LAK on r²SCAN geometries predicts that an O atom (bonded to 1 In, 1 Ga and 1 Zn; 3.68 Å from the defect) at interstitial H (charge +1; as a hydroxyl; nearest metals Ga at 2.3 Å, Zn at 2.6 Å, In at 2.6 Å, Zn at 3.1 Å and Zn at 3.4 Å) in amorphous InGaZnO4 of low density (5.24 g/cm³) (remark: such values missed their lab check; a learned potential made the glass) has a quadrupole coupling C_Q of ¹⁷O of 4.35 MHz. r2SCAN predicts that a defect pair of carbon on the oxygen site and tungsten on the hafnium site in baddeleyite-type HfO2 (charge 0, at a 3-fold site of O, C1 symmetry, local vibrational mode: the only one, mainly a stretch of W-C) (remark: its lab check passed, but had no case like this) has a harmonic wavenumber of 1120 cm-1 and a harmonic wavenumber (¹³C in place of ¹²C at the defect's C) of 1079 cm-1. r2SCAN predicts that single-layer CuInP2S6 with the CuInP2S6 structure (under -2% biaxial strain, homogeneous polarization switching with fixed lattice constants) (remark: not checked against measurements) has a switching barrier of 236.90 meV per 10-atom cell. scalar-relativistic r²SCAN predicts that an isolated He⁰–Tc⁰ atom pair (lowest state found, V(r)/(Z_1Z_2e²/4πε_0r)) (remark: not checked against measurements) has a screening function (0.07 Å apart) of 0.574, a screening function (0.1 Å apart) of 0.478, a screening function (0.125 Å apart) of 0.414, a screening function (0.15 Å apart) of 0.359, a screening function (0.2 Å apart) of 0.280 and a screening function (0.25 Å apart) of 0.227. harmonic transition-state theory on RPBE//rev-vdW-DF2 gives the reaction RuO(Cp)* → Ru(Cp)* + O* on Ru(0001) a log10 of the forward rate constant in s⁻¹ (200 °C) of 11.3, a log10 of the forward rate constant in s⁻¹ (300 °C) of 11.5, a log10 of the forward rate constant in s⁻¹ (400 °C) of 11.7 and a log10 of the backward rate constant in s⁻¹ (300 °C, per site at unit coverages) of 5.4. RPBE//rev-vdW-DF2 predicts that the reaction NH2NH* → NH2* + NH* on Rh(111) (remark: not checked against measurements) has a reaction energy (each species adsorbed separately) of -1.16 eV. r²SCAN-D4//ωB97X-D3(BJ) predicts that the NbO2⁻ + F dissociation channel of electron attachment to an isolated NbO2F molecule (remark: not checked against measurements) has a thermochemical threshold energy at 0 K of 4.42 eV. rev-vdW-DF2 gives the band of the Si-O stretch of O bonded to Ru and Si (mixed with the motion of the slab's own bonds; one mode per cell) at the reacting site after the step O-H* + RuCp2 → O-Ru(C5H5)* + CpH on α-cristobalite SiO2(101) slab bearing 4.9 single silanols (≡Si-OH) per square nanometer of surface (simulation cell of 1.6 nm²) (remark: such values missed their lab check in r2SCAN+rVV10; the product may have lower forms) a harmonic wavenumber of 981 cm-1. LC-ωPBE-D3(BJ)/SMD//B3LYP-D4 predicts that the aqueous cleavage of the Ge-O bond of GeH3-OH by HF2⁻ (3 further explicit waters, etchant at 1 mol/L, associative path) (remark: this method missed its lab check; no saddle was found, so a constrained structure stands in for it) has a Gibbs energy of the first transition state relative to the separated reactants (Ge-F forms and H transfer, 25 °C) of 56.3 kJ/mol and a Gibbs energy of the second transition state relative to the separated reactants (Ge-O breaks, 25 °C) of 31.4 kJ/mol. HSE06 gives a substitutional vanadium dopant in Si-I (charge -1, spin 1, about Td symmetry, nucleus: V with 4 Si at 2.44 to 2.45 Å, part of the defect and with the most spin) a net spin on the atom (in its Voronoi cell) of 2.235 electrons, a net s spin on the atom (in its PAW sphere) of 0.025 electrons and a net d spin on the atom (in its PAW sphere) of 2.020 electrons. r²SCAN + one-dimensional multiphonon theory with HSE06 coupling predicts that phosphorus on the silicon site in zircon-type HfSiO4 (spin state with total moment 0 μB for defect charge +1 and 1 μB for defect charge 0) (remark: one charge is never the lowest (negative U); the carrier changes its orbital on the way; from an extrapolated curve; other routes probably dominate; such values missed their lab check badly, and real capture can be far faster) has a direct multiphonon capture cross-section at 300 K (electron capture at charge +1) of 3.9e-21 cm². r2SCAN gives an unsupported (110) film with a thickness of 2.95 nm, made of RuAl (Pm-3m, #221) (14 monolayers) (remark: this method missed its lab check on elements' work functions; magnetic here, unlike the bulk, perhaps spuriously) a work function of 4.81 eV. r2SCAN gives a defect pair of carbon on the oxygen site and silicon on the zirconium site in monoclinic ZrO2 (charge +4, at a 3-fold site of O, C1 symmetry, local vibrational mode: the 3rd highest of 3) a share of the mode's kinetic energy (on an O 1.30 Å from the defect's C) of 0.27, a share of the mode's kinetic energy (on an O 1.26 Å from the defect's C) of 0.27, a share of the mode's kinetic energy (on the defect's Si) of 0.20, a share of the mode's kinetic energy (on the defect's C) of 0.16 and a share of the mode's kinetic energy (on an O 1.70 Å from the defect's Si) of 0.07. ωB97M-V//PBE0-D3(BJ) in PySCF gives the gas-phase reaction InCl2(NMe2) → InCl2 + NMe2 (remark: not checked against measurements) a bond dissociation enthalpy at 298 K of 229.5 kJ/mol. r²SCAN+rVV10 with HSE06 band edges predicts that an interstitial cobalt atom in 2H-WS2 (dopant-favourable growth limit, μ_Co − μ_Co(elemental) = 0 eV) (remark: a lower state may be missing; not checked against measurements) has a formation energy with Fermi level at valence band top (charge +2) of 1.18 eV, a formation energy with Fermi level at valence band top (charge +1) of 0.94 eV, a formation energy with Fermi level at valence band top (charge 0) of 1.54 eV, a formation energy with Fermi level at valence band top (charge -1) of 2.43 eV and a formation energy with Fermi level in mid gap of 1.54 eV. r²SCAN+rVV10//rev-vdW-DF2 predicts that the reaction CH3N* → CH3* + N* on Si/Ti-terminated C54-TiSi2(131) (axes a < b < c) (remark: the same calculation in rev-vdW-DF2 missed its lab check) has an activation barrier from the adsorbed reactant of 1.65 eV. ωB97M-V//ωB97X-D3(BJ) gives gaseous SeCl(OEt) (name: chloro(ethoxo)selenium) (remark: not checked against measurements) a vertical ionization energy of 8.91 eV, an adiabatic ionization energy of 8.56 eV, a vertical electron affinity of 0.05 eV, an adiabatic electron affinity of 1.68 eV and an anion vertical detachment energy of 3.57 eV. HISS gives substitutional N on an O site with added H near the amorphous HfO2/amorphous InGaZn4O7 interface (distance from interface 1 into the amorphous InGaZn4O7: 0.5 Å) (remark: one site in one model; not checked against measurements) a binding energy (positive if bound) relative to a free H atom (charge 0 before and after) of 4.23 eV and a binding energy (positive if bound) relative to a free H atom (Fermi level at the CBM of amorphous InGaZn4O7) of 3.10 eV. r2SCAN gives an unsupported (110) film with a thickness of 0.38 nm, made of NiSi2 (Fm-3m, #225) (2 monolayers) a density of states at the Fermi level of 0.297 states/(eV atom). harmonic transition-state theory on r²SCAN+rVV10//rev-vdW-DF2 gives the elementary step CH3CCN(CH3)CH3* → N(CH3)2* + CH3CC* on NiAl(110) with mixed Al/Ni termination (remark: the same calculation in rev-vdW-DF2 missed its lab check on barriers) a log10 of the forward rate constant in s⁻¹ (200 °C) of 7.9, a log10 of the forward rate constant in s⁻¹ (300 °C) of 8.9, a log10 of the forward rate constant in s⁻¹ (400 °C) of 9.7, a log10 of the backward rate constant in s⁻¹ (300 °C, per site at unit coverages) of 8.1 and a log10 of the reaction probability per collision from the gas (300 °C) of 0.0. RPBE on rev-vdW-DF2 geometries predicts that one Cd atom on free-standing monolayer 1H-TaS2 with two S vacancies, one in each face and as close as they can be (remark: not checked against measurements) has a barrier to pass through the sheet from where it lands of 2.78 eV. a collision-limit estimate on CCSD(T)//PBE0-D3(BJ) gives the gas-phase reaction Mo(OMe)5 → Mo(OMe)4 + OMe (remark: not checked against measurements; a ground state's spin is unsure) a log10 of an upper bound on the high-pressure rate constant in s⁻¹ (200 °C) of -16.0, a log10 of an upper bound on the high-pressure rate constant in s⁻¹ (300 °C) of -10.1 and a log10 of an upper bound on the high-pressure rate constant in s⁻¹ (400 °C) of -6.0. r²SCAN+rVV10 predicts that single Cr atom on freestanding 1H-MoS2 monolayer with an S divacancy formed by removing the top and bottom S atoms of one column (TS for passing through the sheet) (remark: the top is a crossing of two electronic states) has a deformation energy of the sheet of 3.01 eV. HSE06 on r²SCAN+rVV10 geometries predicts that Y-doped wurtzite AlN with Y on 16.7% of cation sites (0 GPa, one Al40Y8N48 quasirandom supercell, spatially uniform +P to −P switching through P6_3/mmc) has a calculated band gap (at the transition state) of 3.3 eV.